First-principles data

HSE06-D3//r²SCAN+rVV10 run on GeCl4 on fluorinated monoclinic HfO2(-111) with 18.3 F/nm², intact molecule, surface coverage 0.76 nm^-2 (remark: not checked against measurements; the surface is metastable, as it has a lower form) finished: adsorption energy E_ads (negative = exothermic) = -0.61 eV
rev-vdW-DF2 run on SiHCl3 adsorbed on Ni(111) (remark: this method missed its lab check; some starts fell apart, so it may be short-lived) finished: E_ads (negative if bound) = -0.43 eV, energy of formation from HCl(g), SiH4(g) and H2(g) = -2.85 eV
ωB97M-V//r²SCAN+rVV10 run on NbCl5 on α-quartz SiO2(0001) with 9.7 geminal silanols per nm², intact molecule, surface coverage 0.70 nm^-2 (remark: the same calculation in r2SCAN+rVV10 missed its lab check) finished: adsorption energy E_ads (negative = exothermic) = -1.00 eV
r²SCAN+rVV10 run on [Al(NMe2)3]2 adsorbed on hydroxylated α-Al2O3(0001), with 15.3 bridging OH per nm², coverage 0.73 per nm², intact (remark: not checked against measurements) finished: adsorption energy E_ads (negative = exothermic) = -1.03 eV